Formula  Case  Theory  Remark  Energy with respect to 0.5 SrTiO3 + 0.5 CaHfO3 in their perovskite phases [meV per formula unit]
a (111) superlattice of perovskite SrTiO3 and CaHfO3  1 and 1 cation planes in turn, stress-free  HSE06 on r²SCAN+rVV10 geometries  not checked against measurements  124.6